First-principles data

## Ba2Ce2O5 (C2/m)
r²SCAN+U results
ΔE_f: -3.4 eV per atom

## NaCeAgS3 (P21/m, no. 11)
r²SCAN results
ΔE_f: -1.4 eV per atom